DFT results

Q: What does LDA give for a sheet of Sn2HfSiO6 (space group R3) (3 layers)?
A: The calculated smallest direct gap is 2.945 eV.

Q: What does PBEsol+SOC give for a neutral vacant Mg site in MgPtAs (space group F-43m) (48-atom cell, chemical potentials of the pure elements) (remark: doubtful: it includes the strain energy of another functional's geometry)?
A: The formation energy is 1.11 eV.

Q: What does WC give for a substitutional La impurity at the Mo site in A15 Mo3Sn (space group Pm-3n) (16.7% La substitution)?
A: The density of states within about 0.4 eV of the Fermi level is 0.780 states/eV per atom.

Q: What does SOGGA give for a substitutional O impurity at the N site (next to 4 Hf and 2 Zr) in Hf3ZrN2 (space group C2/m) (sublattice concentration 1/12) (remark: doubtful: it includes the strain energy of another functional's geometry)?
A: The substitution energy is -1.35 eV.

Task: estimate the LDA result for a substitutional Al impurity at the Si site in PuRh2Si2 (space group I4/mmm) (sublattice concentration 1/10) (remark: not the ground state).
Answer: density of states within about 0.4 eV of the Fermi level 1.652 states/eV per atom, spin polarisation near the Fermi level 72.50 %, net spin moment of the cell 26.55 μB and largest spin moment on one atom 4.835 μB

Q: What does HSEsol give for MgTiGa2 (space group P4/mmm)?
A: The density of states within about 0.4 eV of the Fermi level is 0.303 states/eV per atom.

Q: What does r2SCAN give for a neutral vacant Ge site (site 3 of 3) in La2MnAu3Ge4 (space group P-4m2) (30-atom supercell)?
A: The density of states within about 0.4 eV of the Fermi level is 0.394 states/eV per atom, the spin polarisation near the Fermi level is -3.81 %, the net spin moment of the cell is 12.76 μB and the largest spin moment on one atom is 4.196 μB.

Q: What does r2SCAN give for a (100)-oriented surface of CaPd2GaGe (space group P4/nmm) (t_film = 8.3 Å)?
A: The mean distance to the nearest neighbour is 2.598 Å, the distance between the film's outermost nuclei is 6.602 Å and the shortest distance between two atoms is 2.427 Å.

Task: estimate the LDA result for neutral interstitial H in Rb2H2SeO2Cl4 (space group Cmc21) (44-atom cell, chemical potentials of the pure elements) (remark: doubtful: it includes the strain energy of another functional's geometry).
Answer: formation energy -0.19 eV

Task: estimate the PET-MAD-S 1.6 (machine-learned potential) result for Cs2ThI6 (space group Fm-3m).
Answer: volume 49.7 Å³/atom

Task: estimate the HSEsol result for a film with its surfaces parallel to the (110) planes of V2MoMn (about 8 Å thick, with hafnium in place of the outermost manganese).
Answer: work function 4.64 eV

Q: What does r2SCAN+SOC give for a neutral vacant Nb site (14-fold site) in Nb6WPt (space group I4/mmm) (32-atom cell, chemical potentials of the pure elements)?
A: The formation energy is 3.31 eV.